First-principles data

crystal & system & method & remark & result \\
\hline
a-Al2O3 with F coverage of 7.2 nm⁻² & F atom (bonded to Xe) of intact adsorbed XeF2, coverage 0.90 per nm² & PBEsol ΔSCF on r²SCAN+rVV10 geometries & not checked against measurements; one small patch, and a learned potential made the glass; the surface is metastable, as it has a lower form; at best metastable, as a reacted form is lower; less sure, as electrons probably drifted into a level that the hole pulls down & F 1s binding energy shift relative to F bonded to Xe in gas-phase XeF2 0.51 eV \\
pristine RuAl(110) & F atom (bonded to Al of the surface; one of 2 alike) of reacted ClF3 (split into Cl (on Al and Ru), F (on Al and Ru) and 2 × F (on Al)), coverage 1.00 per nm² & PBEsol ΔSCF on r²SCAN+rVV10 geometries & not checked against measurements; other products may be lower & F 1s core-electron binding energy (CEBE) shift, with the work function of the surface without adsorbate added, vs. the mean CEBE of the inequivalent F atoms attached to Cl in an isolated ClF3 molecule -4.22 eV \\
Si(100)-(2×1), with one H on each dimer atom & F atom (bonded to Si of the surface; one of 2 alike) of reacted NF3 (split into FN (on Si) and 2 × F (on Si)), coverage 0.85 per nm² & HSE06 ΔSCF on r²SCAN+rVV10 geometries & not checked against measurements; other products may be lower & F 1s binding energy shift relative to F bonded to N in gas-phase NF3 -3.98 eV \\
hydroxylated monoclinic HfO2(-111) surface (2.3 terminal OH/nm², 2.3 bridging OH/nm²) & F atom (bonded to 3 Hf of the surface) of reacted NF3 (split into FN (on O) and 2 × F (on Hf)), coverage 0.76 per nm² & r²SCAN ΔSCF on r²SCAN+rVV10 geometries & not checked against measurements; other products may be lower & F 1s binding energy shift relative to F bonded to N in gas-phase NF3 -4.13 eV; F 1s BE shift, initial-state part (reference: F bonded to N in gas-phase NF3) -2.16 eV; F 1s BE shift due to final-state effects, referenced to F bound to N in NF3 vapor -1.97 eV \\
uncovered (0001) face of ruthenium & F atom (bonded to 3 Ru of the surface; one of 2 alike) of reacted NF3 (split into N (on Ru) and 3 × F (on Ru)), coverage 0.99 per nm² & r²SCAN ΔSCF on r²SCAN+rVV10 geometries & not checked against measurements; other products may be lower & F 1s binding energy shift relative to F bonded to N in gas-phase NF3 (work function of the adsorbate-free surface added) -6.65 eV; initial-state component of the F 1s binding energy shift with respect to F bound to N in gaseous NF3, vacuum-referenced by adding the adsorbate-free surface's work function -2.46 eV; final-state term of ΔBE(F 1s) vs. F bonded to N in gas-phase NF3, after adding the work function Φ of the adsorbate-free surface -4.19 eV \\
dried amorphous SiO2, with strained, exposed Si and 1.4 free OH per nm² & F atom (bonded to Si of the surface; F-surface Si 1.57 Å) of reacted NF3 (split into FNO (with O from the slab, with no bond to the surface) and 2 × F (on Si)), coverage 0.69 per nm² & PBEsol ΔSCF on r²SCAN+rVV10 geometries & not checked against measurements; one small patch, and a learned potential made the glass; the surface is metastable, as it has a lower form; other products may be lower & F 1s binding energy shift relative to F bonded to N in gas-phase NF3 -2.42 eV \\
uncovered (111) face of iridium & F atom (bonded to Ir of the surface) of reacted SF4 (split into F3S (on Ir) and F (on Ir)), coverage 0.98 per nm² & PBEsol ΔSCF on r²SCAN+rVV10 geometries & not checked against measurements; other products may be lower & F 1s core-electron binding energy (CEBE) shift, with the work function of the surface without adsorbate added, vs. the mean CEBE of the inequivalent F atoms attached to S in an isolated SF4 molecule -6.35 eV \\
0.5 ML O(3-fold hollow)/Mo(110)-(2×1) & F atom (in F5W; bonded to W, and to Mo of the surface; one of 2 alike) of the adsorbed product of the step WF6 → WF5* + F*, coverage 0.89 per nm² & RPBE ΔSCF on r²SCAN+rVV10 geometries & not checked against measurements; the product may have lower forms & F 1s binding energy shift relative to F bonded to W in gas-phase WF6 (work function of the adsorbate-free surface added) -3.91 eV \\
β-Si3N4(0001) termination carrying 6.0 NH2 + 6.0 NH per nm² & F atom (bonded to C; 2.2 Å above the adsorbate-free surface's top heavy atom; one of 3 alike) of intact adsorbed hexafluoroacetylacetone (enol), coverage 0.67 per nm² & HSE06 ΔSCF on r²SCAN+rVV10 geometries & not checked against measurements; at best metastable, as a reacted form is lower & F 1s core-electron binding energy (CEBE) shift referenced to an isolated Hhfac molecule (F attached to C, 1.35 Å from the adjacent heavy atom) -3.22 eV \\
monoclinic ZrO2(-111) hydroxylated to 4.5 bridged OH groups/nm² & F atom (in C5HF6O2; bonded to C; one of 6 alike) of reacted hexafluoroacetylacetone (enol) (split into C5HF6O2 (on Zr) and H (on O)), coverage 0.75 per nm² & r²SCAN ΔSCF on r²SCAN+rVV10 geometries & not checked against measurements; other products may be lower & F 1s core-electron binding energy (CEBE) shift referenced to an isolated Hhfac molecule (F attached to C, 1.34 Å from the adjacent heavy atom) -1.14 eV; initial-state part of the F 1s shift (relative to F bonded to C in gaseous Hhfac, 1.34 Å from its heavy neighbour) -0.06 eV; final-state (screening) part of the F 1s shift (relative to F bonded to C in gaseous Hhfac, 1.34 Å from its heavy neighbour) -1.08 eV \\
uncovered (110) face of tungsten & F atom (bonded to 3 W of the surface; one of 2 alike) of reacted ClF3 (split into Cl (on W) and 3 × F (on W)), coverage 0.88 per nm² & PBEsol ΔSCF on r²SCAN+rVV10 geometries & not checked against measurements; other products may be lower & F 1s core-electron binding energy (CEBE) shift, with the work function of the surface without adsorbate added, vs. the mean CEBE of the inequivalent F atoms attached to Cl in an isolated ClF3 molecule -3.39 eV \\
uncovered (111) face of copper & F atom (bonded to I, and to Cu of the surface; F-I 2.13 Å, F-surface Cu 2.12 Å; one of 2 alike) of intact adsorbed IF5, coverage 1.14 per nm² & RPBE ΔSCF on r²SCAN+rVV10 geometries & not checked against measurements; partly dissociated, with a bond stretched by over 18% & core-level shift (CLS) of F 1s, after addition of the surface's pre-adsorption work function, with respect to F bonded to I and 1.89 Å from its heavy neighbour in the free IF5 molecule -4.77 eV \\